Computed values

Within r2SCAN, TaFe₂ (space group No. 227) (on the lattice of ZrFe2) is found to have a density of states within about 0.2 eV of the Fermi level of 1.107 states/eV per atom, a spin polarisation near the Fermi level of 46.89 % and a largest spin moment on one atom of 2.591 μB.
Within LDA, Hg₂Sn (space group No. 225) is found to have a density of states within about 0.2 eV of the Fermi level of 0.344 states/eV per atom, a mean Fermi velocity of 11.07 10⁵ m/s, an elastic constant C11 of 53.42 GPa, an elastic constant C12 of 51.26 GPa and an elastic constant C44 of -2.27 GPa.
AuBiS₂ (space group No. 156) (at 6 GPa) was studied in PBEsol, where its density of states within about 0.2 eV of the Fermi level equals 0.294 states/eV per atom and its mean Fermi velocity equals 4.411 10⁵ m/s.
Ag₆GaSb (space group No. 25) was studied in rSCAN, where its density of states within about 0.2 eV of the Fermi level equals 0.273 states/eV per atom.
Within PBE+rVV10L, full-Heusler Co₂FeAl (+1% uniaxial strain along [001]) (remark: doubtful) is found to have a density of states within about 0.2 eV of the Fermi level of 0.255 states/eV per atom and a spin polarisation near the Fermi level of 69.21 %.
Within PBE+D3(BJ), MoVS₄ (space group No. 187) (-1.2% biaxial strain in the (0001) plane) is found to have a density of states within about 0.2 eV of the Fermi level of 0.330 states/eV per atom, a spin polarisation near the Fermi level of -27.98 %, a largest spin moment on one atom of 0.557 μB, an energy relative to the unstrained cell of 3.854 meV/atom and a mean in-plane stress, positive in tension of -3.112 GPa.
NiCu (space group No. 164) (on the lattice of NiPt) was studied in LDA, where its density of states within about 0.2 eV of the Fermi level equals 1.344 states/eV per atom, its mean Fermi velocity equals 2.259 10⁵ m/s, its spin polarisation near the Fermi level equals -66.27 % and its largest spin moment on one atom equals 0.513 μB.
Within LDA, TiTa (space group No. 141) is found to have a density of states within about 0.2 eV of the Fermi level of 1.723 states/eV per atom.
Within LDA, GeBi2I2 (space group R-3m) (remark: doubtful) is found to have a density of states within about 0.2 eV of the Fermi level of 0.038 states/eV per atom.
Ta₂W₂TiC₅ (space group No. 139) was studied in LAK, where its density of states within about 0.2 eV of the Fermi level equals 0.358 states/eV per atom.
ordered TiSe₀.₅Te₁.₅ (space group No. 156) (on the lattice of Mo2SeTe3) was studied in PBEsol, where its density of states within about 0.2 eV of the Fermi level equals 0.759 states/eV per atom.
ordered Si₀.₅Sn₀.₅ (space group No. 166) was studied in PBEsol, where its density of states within about 0.2 eV of the Fermi level equals 0.269 states/eV per atom, its mean Fermi velocity equals 4.506 10⁵ m/s, its shear modulus (Hill average) equals 20.33 GPa, its Young's modulus (Hill average) equals 54.11 GPa, its elastic constant C11 equals 70.10 GPa and its elastic constant C12 equals 37.69 GPa.
Mn₃FeSi₄ (space group No. 146) (+4.5% shear strain between [0001] and [11-20]) was studied in r2SCAN, where its density of states within about 0.2 eV of the Fermi level equals 0.936 states/eV per atom.
Within revPBE, AuInTe₂ (space group No. 156) is found to have a density of states within about 0.2 eV of the Fermi level of 0.234 states/eV per atom.
HfZr3C4 (space group Pm-3m) was studied in RPBE, where its density of states within about 0.2 eV of the Fermi level equals 0.141 states/eV per atom.
Within LDA, Ni₃Cu₃Sn₂ (space group No. 160) (at 20 GPa) is found to have a density of states within about 0.2 eV of the Fermi level of 0.393 states/eV per atom.